Calculated properties

AlCo in #166
functional: PBE
net moment: 0.33 μB/atom

NiPtSi2 in #31
functional: RPBE
remark: doubtful: it includes the strain energy of another functional's geometry
energy of formation: -0.55 eV/atom

(001) F3MgNa surface in #62, 10.7 Å film
functional: HSE06@PBE
calculated band gap: 8.15 eV

O2STeZr2 in #4
functional: PBE
volume: 17.4 Å³/atom

(110) CuRuTi2 surface in #123, 6.5 Å film
functional: r2SCAN
mean distance to the nearest neighbour: 2.570 Å
distance between the film's outermost nuclei: 4.408 Å
shortest distance between two atoms: 2.520 Å

(100) HfO4V surface in #65, 13.1 Å film
functional: PBE
largest spin moment on one atom: 1.169 μB

(100) ordered Sc0.6Al0.4N surface in #12, 6.9 Å film
functional: r2SCAN
ionization energy: 4.63 eV

GeNiPdSi, (010) film, about 12 Å thick (on the ordered crystal's own axes), with V for the outermost Ge
functional: r2SCAN
net moment: 0.41 μB/atom